{"formula": "HfO2(-111) (monoclinic, hydroxylated, 2.3 terminal OH nm⁻² + 2.3 bridging OH nm⁻²)", "case": "surface O atom (bonded to Hf, and to Zr of the adsorbate; accepting an H bond from O; level with the adsorbate-free surface's top heavy atom) beside the adsorbed product of the step O-Zr(C5H5)(NMe2)2* + H2O → O-Zr(C5H5)(NMe2)(OH)* + HNMe2 (earlier: ZrCp(NMe2)3 binds at O-H and loses NMe2 as HNMe2), coverage 0.76 per nm²", "xc": "r²SCAN+rVV10", "remark": "the product may have lower forms", "O-Hf bond distance [Å]": 2.03, "oxygen–zirconium bond distance to the adsorbate [Å]": 1.94, "accepted H-bond length (H···acceptor, O donor) [Å]": 1.83}